Computed values

Q: What does r2SCAN give for CsAgMgTe2 in I-4m2, no. 119 (-1.5% [100] uniaxial strain)?
A: The lowest optical phonon at the zone centre (negative if imaginary) is 43.37 cm⁻¹, the mean electronic relative permittivity is 5.405 and the long-wavelength refractive index (mean over directions) is 2.325.

Q: What does PBEsol give for La2AlSi2 in Immm, no. 71?
A: The lowest optical phonon at the zone centre (negative if imaginary) is 92.09 cm⁻¹, the electron-phonon coupling constant λ is 0.765 and the electrons' mean free path at 300 K is 3.520 nm.

Task: estimate the HSE06 result for BaCu2S2 in P-3m1, no. 164.
Answer: calculated band gap 2.10 eV
Experiment gives BaCu2S2 (α, Pnma) a band gap of 2.3 eV.

Task: estimate the PET-MAD-S 1.6 (machine-learned potential) result for Ca2ZnSi in Amm2, no. 38.
Answer: volume 25.1 Å³/atom

Q: What does HSE06 give for chalcopyrite-type ZnSnSb2 (-3% [110] uniaxial strain)?
A: The volume is 31.2 Å³/atom.

Task: estimate the HISS+SOC result for Mg4RhAg in P4/mmm, no. 123.
Answer: density of states within about 0.2 eV of the Fermi level 0.218 states/eV per atom

Task: estimate the PBEsol+U result for CuNiGe3O8 in Cm, no. 8.
Answer: largest spin moment on one atom 1.776 μB

Task: estimate the evGW@r2SCAN result for SnZnS2 in P63mc.
Answer: calculated smallest direct gap 2.559 eV